Calculated properties

Hf5SSe9 [Cm]
functional: HSE06+D3(BJ)
theoretical E<sub>g</sub>: 1.2 eV

AlHf<sub>4</sub>C<sub>2</sub>Se(11-20) surface [P-6m2, no. 187], 5.0 Å film
functional: DFT (PBEsol)
theoretical E<sub>g</sub>: 0.0 eV

gallium aluminum arsenide Ga<sub>2</sub>AlAs<sub>3</sub> [C2, no. 5], (100) facet, 12.0 Å film
functional: r2SCAN meta-GGA
theoretical E<sub>g</sub>: 1.3 eV

HgZn3SSe3 [Cm], (010) surface, 6.0 Å film
functional: r2SCAN meta-GGA
theoretical E<sub>g</sub>: 1.9 eV

calcium gold tin nitride Ca<sub>4</sub>AuSnN<sub>2</sub> [Amm2, no. 38], (010) facet, 5.2 Å film
functional: r2SCAN+SOC
theoretical E<sub>g</sub>: 0.0 eV

Ru<sub>4</sub>Ag<sub>2</sub>Cu<sub>5</sub>Ni intermetallic [Cm, no. 8]
functional: PBEsol+DMFT
theoretical E<sub>g</sub>: 0.0 eV

CaAu<sub>3</sub>Zn<sub>3</sub> intermetallic, (0001) thin film, about 10 Å thick (on the ordered crystal's own axes)
functional: HSE06 hybrid DFT
theoretical E<sub>g</sub>: 0.0 eV

rubidium potassium manganese fluoride RbKMnF<sub>6</sub> [F-43m, no. 216], (110) facet, 5.9 Å film
functional: HSE06 hybrid DFT
theoretical E<sub>g</sub>: 5.9 eV